Computed values

Calculations on Cd3SSe2 (R3) ((0001) in-plane biaxial strain of +3%, no out-of-plane cell relaxation) with PBEsol yield a hole effective mass mh* harmonically averaged over directions of 0.176 mₑ, a strain energy per atom of 16.22 meV per atom and a direction-averaged in-plane stress σip (positive for tension) of 3.263 GPa.